HfTaC2 (hafnium tantalum carbide) [P4/mmm] was studied in DFT-PBEsol, where its formation energy equals -0.87 eV per atom.
Within optB86b-vdW, the neutral point defect Cu_{Ir} in IrCuAl2 intermetallic [Cmme] (calculated in a cell of 32 atoms) is found to have a density of electronic states g(E) within roughly 0.4 eV on either side of the Fermi level of 0.194 states/eV per atom.